Computed values

When a sheet of SnCuO2 (P4mm) (1 layer) is calculated with PBE+D3(BJ), the heat of formation is -0.74 eV per atom.